First-principles data

| compound | functional | r(S-N), leaving ligand, reactant geometry [angstrom] | overall Wiberg-Mayer bond order between the leaving ligand and the rest of the complex | compliance-based force constant of the bond that breaks [N/m] | Σq_Bader over the atoms of the leaving ligand, reactant state [e] | electronic bond dissociation energy without fragment relaxation [kJ/mol] |
|---|---|---|---|---|---|---|
| gas-phase reaction S(NEt2)2 → S(NEt2) + NEt2 | PBE0-D3(BJ) | 1.683 | 0.96 | 310 | -0.43 | 210 |